DFT results

PET-OMAD-S (machine-learned potential) gives Al2Ti (space group Pmmn) (+1.5% (001) biaxial strain) a strain energy of 3.951 meV atom⁻¹ and a half-trace of the in-plane stress tensor (compression negative) of 2.445 GPa.
DFT (PBEsol) gives BaCoH6Na (space group F-43m) ([110]–[001] shear strain: +2.25%) a strain energy of 0.258 meV atom⁻¹ and a tangential stress of 0.311 GPa.
r2SCAN+D3(BJ) gives HgCl2 (space group Pnma) (+1.5% biaxial strain in the (100) plane) a strain energy of 0.730 meV atom⁻¹ and a half-trace of the in-plane stress tensor (compression negative) of 0.411 GPa.
r2SCAN+rVV10 predicts that BiI6KMg (space group P312) (biaxially strained by +1.5% in the (0001) plane, cell otherwise fixed) has a strain energy of 2.513 meV atom⁻¹ and a half-trace of the in-plane stress tensor (compression negative) of 0.627 GPa.
MACE-MPA-0 (machine-learned potential) predicts that Mn2B (space group Fddd) (+3% biaxial strain in the (100) plane, other dimensions held) has a strain energy of 23.58 meV atom⁻¹ and a half-trace of the in-plane stress tensor (compression negative) of 13.41 GPa.
PET-OMAD-S (machine-learned potential) gives a two-dimensional crystal of ReS3SeW (uniaxially strained by +2% along a shortest lattice vector, transverse dimensions unchanged) a strain energy of 3.295 meV atom⁻¹ and a uniaxial stress (tension positive) of 1.873 N/m.
DFT (PBEsol) predicts that 413 MAX phase AlN3Ti4 (biaxially strained by +2.4% in the (0001) plane, cell otherwise fixed) has a strain energy of 19.74 meV atom⁻¹ and a half-trace of the in-plane stress tensor (compression negative) of 11.52 GPa.
HSE06 hybrid DFT gives BaO8P2Si (space group C2/m) (-2.4% (001) biaxial strain) (remark: doubtful: two programs disagree under PBEsol) a strain energy of 13.75 meV atom⁻¹.